DFT results

| compound | symmetry | functional | formation enthalpy [eV atom⁻¹] | measured |
|---|---|---|---|---|
| CuPdRhZr | Pmmm, #47 | r2SCAN | -0.67 | - |
| Zn4MgS2Se3 | R3m, #160 | r2SCAN | -1.03 | - |
| CdCu2GeSSe3 | Cm, #8 | HSE06 | -0.49 | - |
| TiNb2Si2C5 | P3m1 | r2SCAN+SOC | -0.15 | - |
| Bi2CaS3O | Cm, #8 | SevenNet-l3i5 (machine-learned potential) | -1.02 | - |
| Hg2SeS | Cmmm | PBEsol | -0.17 | - |
| Al2TeSeAt2 | P-1, #2 | PET-MAD-S 1.6+D3(BJ) (machine-learned potential) | -0.73 | - |
| AlY2Si3 | Imm2, #44 | PET-OMat-S (machine-learned potential) | -0.57 | - |
| B1 MgSe | - | PET-OMat-S (machine-learned potential) | -1.23 | formation enthalpy -272.3 kJ/mol (rocksalt, 298 K) |
| SnWS2Se2 | P-6m2, #187 | rVV10 | -0.30 | - |
| Cd3ZnTe4 | P-4m2 | r2SCAN | -0.56 | - |
| ScLaF6 | Fm-3m, #225 | r2SCAN | -4.31 | - |